Computed values

Calculations on monolayer MoS2, after adsorbing 11.5 H per nm² (1.40 nm² cell) with r2SCAN+rVV10 (remark: a rebuilt layer, which a real surface needn't reach; from a provisional projection) yield a mean ICOHP of the intact Mo–S back bonds before modification, for surface Mo bonded to 2 H of the added atoms of -3.46 eV and a mean ICOHP of remaining molybdenum–sulfur back bonds after the modification at surface Mo attached to 2 added H of -3.53 eV.